Simulation summary

Task: estimate the DFT (r2SCAN) result for a (100) film of TiNi2Al5 (about 8 Å thick (on the ordered crystal's own axes), with Pt for the outermost Al).
Answer: average DOS within approximately ±0.2 eV of the Fermi level 0.740 states/eV per atom

Task: estimate the DFT (r2SCAN) result for orthorhombic LiScTi2O6 in Pmc2_1.
Answer: calculated band gap 3.65 eV

Task: estimate the TPSS result for a (100) slab of orthorhombic Cd2HgS2Te in Imm2 (12.9 Å film).
Answer: calculated lowest direct bandgap 1.208 eV

Task: estimate the SevenNet-0 (machine-learned potential) result for tetragonal Nb4VIr5 in P4/mmm.
Answer: volume 15.8 Å^3/atom